PBEsol gives CoAu2NiIn [P3m1, no. 156] (in the CoAu2AgIn lattice) an average DOS within approximately ±0.2 eV of the Fermi level of 1.303 states/eV per atom, a spin polarization around the Fermi energy of -60.03 % and a largest on-site spin moment of 1.453 μ_B. rev-vdW-DF2 predicts that α-titanium(III) chloride (in the VCl3 lattice) has an average DOS within approximately ±0.2 eV of the Fermi level of 0.672 states/eV per atom, a spin polarization around the Fermi energy of 99.85 % and a largest on-site spin moment of 0.832 μ_B.